| Formula | System | Theory | Remark | Result |
|---|---|---|---|---|
| hydroxylated α-Al2O3(0001), with 15.3 bridging OH per nm² | surface O atom (bonded to H and 2 Al, and to Al of the adsorbate; 0.1 Å above the adsorbate-free surface's top heavy atom; one of 2 alike) beside the adsorbed product of the step O-H* + AlBr3 → O-AlBr2* + HBr, coverage 0.73 per nm² | r²SCAN ΔSCF on r²SCAN+rVV10 geometries | its lab check passed, but had no case like this; the product may have lower forms | core-level O 1s binding energy (from the vacuum level of the adsorbate-free surface, calibrated to one measured line) 536.58 eV; core-level O 1s binding-energy shift (relative to the substrate's own line) 2.34 eV; initial-state part of the O 1s shift (relative to the substrate's own line) 1.80 eV; final-state (screening) part of the O 1s shift (relative to the substrate's own line) 0.54 eV |
| bare monoclinic HfO2(001) | O atom (bonded to H and O; donating an H bond to O) of intact adsorbed H2O2, coverage 0.95 per nm² | r²SCAN ΔSCF on r²SCAN+rVV10 geometries | its lab check passed, but had no case like this; the surface is metastable, as it has a lower form; at best metastable, as a reacted form is lower; a bond of the surface opens; less sure, as electrons probably drifted into a level that the hole pulls down | core-level O 1s binding energy (from the vacuum level of the adsorbate-free surface, calibrated to one measured line) 539.19 eV; core-level O 1s binding-energy shift (relative to the substrate's own line) 3.15 eV; final-state (screening) part of the O 1s shift (relative to the substrate's own line) 1.07 eV |